First-principles data

Within LDA+U, Ge2O8TiZr [Immm] (remark: doubtful: it includes the strain energy of another functional's geometry) is found to have a ΔE_mix vs. Cmmm TiGeO4 and Cmmm ZrGeO4 of 6.514 meV atom⁻¹.